DFT results

compound & space group & theory & hole effective mass along the c axis [m0] & hole effective mass along the b axis [m0] & effective mass of holes in the a direction [m0] \\
\hline
NaPaSSe$_2$ & Cmcm & r2SCAN+rVV10 & 0.50 & 2.1 & 2.7 \\